Calculated properties

Task: estimate the GGA-PBEsol result for a single Ni atom adsorbed on the Cl-passivated Si(100)-2×1 surface with one Cl per dimer atom (remark: the same calculation in r2SCAN+rVV10 missed its lab check on barriers; it lies within the top layers, so is no ordinary adatom).
Answer: lowest hopping diffusion barrier 1.271 eV and adatom migration barrier for hopping in the second most favorable direction 1.514 eV

Task: estimate the RPBE result for a lone tungsten adatom on W(110) (remark: the same calculation in r2SCAN+rVV10 missed its lab check on barriers).
Answer: lowest hopping diffusion barrier 0.920 eV

Task: estimate the rev-vdW-DF2 result for a single Ru atom adsorbed on TiN(111) with a complete O overlayer at the bulk-continuation N sites (remark: the same calculation in r2SCAN+rVV10 missed its lab check on barriers; an idealized termination).
Answer: lowest hopping diffusion barrier 0.762 eV

Q: What does RPBE give for a single copper adatom on a pseudomorphic rhodium monolayer on copper (111) (remark: not checked against measurements; the program warned about an electronic state; the added element's arrangement is assumed)?
A: The lowest hopping diffusion barrier is 0.078 eV.

Task: estimate the RPBE result for a single Mo adatom on Mo(110) with Mg in a quarter of its top layer (remark: not checked against measurements; the added element's arrangement is assumed).
Answer: lowest hopping diffusion barrier 1.745 eV and E$_{exch}$, barrier for swapping with a top-layer atom 1.777 eV

Q: What does r2SCAN+rVV10 give for a single Mo adatom on two layers of pseudomorphic Pd on Ru(0001) (remark: not checked against measurements; functionals disagree on its spin; the added element's arrangement is assumed)?
A: The lowest hopping diffusion barrier is 0.106 eV.

Q: What does r2SCAN+rVV10 give for one Co adatom on Co(0001) with substitutional Mg at x = 0.25 in the first atomic layer (remark: not checked against measurements; the added element's arrangement is assumed)?
A: The lowest hopping diffusion barrier is 1.019 eV and the E$_{exch}$, barrier for swapping with a top-layer atom is 1.410 eV.

Q: What does RPBE give for a Mo adatom on Ta(100) (remark: the same calculation in r2SCAN+rVV10 missed its lab check on barriers)?
A: The lowest hopping diffusion barrier is 1.381 eV.

Q: What does rev-vdW-DF2 give for a single Cu adatom on diamond(111), with one H on each top C atom (remark: the same calculation in r2SCAN+rVV10 missed its lab check on barriers; a lower site between the capping atoms may have been missed)?
A: The lowest hopping diffusion barrier is 0.006 eV.

Task: estimate the GGA-PBEsol result for a single Ir adatom on Ir(111) with Cu in a quarter of its top layer (remark: not checked against measurements; the added element's arrangement is assumed).
Answer: lowest hopping diffusion barrier 0.932 eV and E$_{exch}$, barrier for swapping with a top-layer atom 1.538 eV

Task: estimate the HSE06//r2SCAN+rVV10 result for a lone Si ad-atom directly on GaN(10$\bar{1}$0), with no layer in between (remark: the same calculation in r2SCAN+rVV10 missed its lab check on barriers; the adatom is metastable, as it's lower once it enters or rearranges the surface).
Answer: lowest hopping diffusion barrier 0.514 eV and adatom migration barrier for hopping in the second most favorable direction 2.224 eV

Q: What does RPBE give for an isolated Si atom adsorbed on the bare Ta termination of θ-TaN(0001) (remark: the same calculation in r2SCAN+rVV10 missed its lab check on barriers)?
A: The lowest hopping diffusion barrier is 0.388 eV.